Y5PdSb2 (space group Pnma) / r2SCAN+rVV10 / mean Bader charge (Y) 1.39 e / mean Bader charge (Pd) -2.77 e / mean Bader charge (Sb) -2.09 e
U3ScSb5 (space group P63/mcm) / r2SCAN+rVV10 / states at the Fermi level per eV per atom of its element (U 6d) 0.18 / states at the Fermi level per eV per atom of its element (U 5f) 0.95 / states at the Fermi level per eV per atom of its element (Sc 3d) 0.58 / states at the Fermi level per eV per atom of its element (Sb 5s) 0.015 / states at the Fermi level per eV per atom of its element (Sb 5p) 0.22
Sr2InGa2 (space group P4/mbm) / r²SCAN / unscreened plasma energy of free electrons 3.97 eV / least unscreened plasma energy over polarisations 2.09 eV / lowest plasmon 11.03 eV / plasmonic quality −ε1/ε2 at 633 nm 0.34 / sunlight absorbed by an opaque piece 41 % / daylight through a 10 nm film 31 %
Li6CdI8 (space group Fm-3m) / r2SCAN+rVV10 / nearest neighbours (Cd–I) 2.99 Å / nearest neighbours (Li–I) 2.99 Å
Ca2ScIrO6 (space group P21/c) / r²SCAN / electrons per atom (filled shells, Sc 3d) 1.3 / band centre from the Fermi level (filled shells, Sc 3d) -4.13 eV / electrons per atom (filled shells, Ir 5d) 6.3 / band centre from the Fermi level (filled shells, Ir 5d) -4.73 eV / electrons per atom (filled shells, O 2p) 5.1 / band centre from the Fermi level (filled shells, O 2p) -3.76 eV
FrEuPS4 (space group P21/m) / r2SCAN+rVV10 / mean Bader basin volume (Fr) 41.5 Å³ / mean Bader basin volume (Eu) 19.9 Å³ / mean Bader basin volume (P) 9.8 Å³ / mean Bader basin volume (S) 30.4 Å³
Dy3Ru4Al12 (space group P63/mmc) / r²SCAN / nearest neighbours (Ru–Al) 2.38 Å / nearest neighbours (Dy–Al) 2.94 Å
Cs2Ag2NpSe4 (space group C2/m) / r2SCAN+rVV10 / distance to the next valence band of its spin 0.32 eV
Fe2GeP (space group P21/c) / r²SCAN / states at the Fermi level per eV per atom of its element (Fe 3d) 0.86 / states at the Fermi level per eV per atom of its element (Ge 4s) 0.015 / states at the Fermi level per eV per atom of its element (Ge 4p) 0.14 / states at the Fermi level per eV per atom of its element (P 3p) 0.091
C3H6KNO5 (space group P21/c) / r2SCAN+rVV10 / electron mass (along b) 3.3 m_e / electron mass (at 11° from [10−1]) 3.6 m_e / electron mass (at 17° from [101]) 5.7 m_e
TiNbO4 (space group I41md) / r2SCAN+U / electron density of states mass 5.1 m_e / effective density of conduction states at 300 K 2.9e+20 per cm³ / distance to the next conduction band of its spin 0.00 eV / hole mass 4.6 m_e / hole density of states mass 11 m_e / effective density of valence states at 300 K 9.6e+20 per cm³
CaFe2O4-type BaGd2O4 / r2SCAN shifted to the HSE06 gap / refractive index at 589 nm (along a) 2.02 / refractive index at 589 nm (along b) 2.05 / refractive index at 589 nm (along c) 2.03
Ca3Pt4Zn4 (space group Immm) / r²SCAN / interband ε2 (0.5 eV) 50 / interband ε2 (0.75 eV) 37 / interband ε2 (1 eV) 27 / interband ε2 (1.25 eV) 27 / interband ε2 (1.5 eV) 27 / interband ε2 (2 eV) 16
U3Fe2Ge7 (space group Cmmm) / r²SCAN / mean interband ε2 from 800 to 2500 nm 34
Ba6Au2Ga (space group Fmmm) / r2SCAN+rVV10 / field gradient Vzz (Ga) 0.88 ×10²¹ V/m² / field gradient's asymmetry (Ga) 0.26 / quadrupole coupling size (Ga) 3.63 MHz / highest NQR line (Ga) 1.84 MHz
VPt2Zn (space group P4/mmm) / r²SCAN (remark: metallic, and in good metals electrons carry most of the heat) / bulk over shear modulus 2.03 / longitudinal sound speed 4.81 km/s / transverse sound speed 2.62 km/s / mean sound speed 2.92 km/s / Debye temperature 359 K / minimum lattice thermal conductivity 0.95 W/(m K)